Within HSE, Be2GeSiN4 (space group Pc) is found to have a calculated bandgap energy of 6.05 eV.
cubic zirconium oxysulfide was studied in r²SCAN, where its incompressibility equals 143 GPa.